Computed values

When SnAu₂STe₂ (space group P3m1, No. 156) is calculated with HISS, the lowest zone-center optical phonon frequency (negative if imaginary) is -127.4 1/cm.

When Ba2MgCd3Sb4 (space group C222) is calculated with DFT (r2SCAN), the enthalpy of formation is -0.71 eV atom⁻¹.

We ran DFT (PBEsol) on the Sc-Zr-Ru-Rh compound ScZrRuRh (space group F4̄3m, No. 216) and found that its lowest zone-center optical phonon frequency (negative if imaginary) is 170.0 1/cm.

When the Nb-Rh compound NbRh (space group P4/mmm, No. 123) is calculated with vdW-DF-cx, the calculated band gap Eg is 0.00 eV. When it is measured, the band gap is 0 eV (L1_0, a metal, no gap).

When the Rh-Ir-Al compound RhIr₂Al₄ (space group R3̄m, No. 166) is calculated with DFT (r2SCAN), the ab-plane electron-phonon resistivity at 300 K is 10.86 uOhm cm, the phonon-limited electrical resistivity ρc at 300 K is 22.99 uOhm cm, the electron-phonon interaction constant lambda is 0.412 and the conduction-electron mean free path at 300 K is 10.03 nm.

When antiferroelectric NaCN is calculated with DFT (PBEsol), the calculated Eg (direct) is 5.177 eV.

We ran MACE-MPA-0+D3(BJ) (machine-learned potential) on MgAcGeBr (space group R-3m) (remark: without LO-TO splitting) and found that its ω_max(Γ) is 258 1/cm.

When the Ta-Nb-W-Zn compound Ta₃NbW₂Zn₂ (space group I4mm, No. 107) is calculated with DFT (r2SCAN), the calculated band gap Eg is 0.00 eV.

When BeBa₃N₂O (space group P4/mmm, No. 123) is calculated with DFT (PBEsol), the lowest zone-center optical phonon frequency (negative if imaginary) is -40.82 1/cm.

When TlNa₂KBrCl₃ (space group Pm, No. 6) (biaxial ε∥ = +3%, (001) plane) is calculated with hybrid DFT (HSE06), the unit cell dimension a is 7.659 Å, the b is 4.426 Å, the unit-cell edge length c is 7.457 Å, the crystal density is 3.322 g/cm^3, the ⟨dNN⟩ is 3.000 Å and the min. Br–1NN distance is 3.041 Å.

We ran optB88-vdW on Ti₃C₂Ge (space group P6₃/mmc, No. 194) and found that its density of states within about 0.4 eV of the Fermi energy is 0.334 states/eV per atom.

We ran DFT (r2SCAN) on LuScTi4Co6 (space group I4/mmm) (at 5 GPa) (remark: without LO-TO splitting) and found that its ω_max(Γ) is 333 1/cm.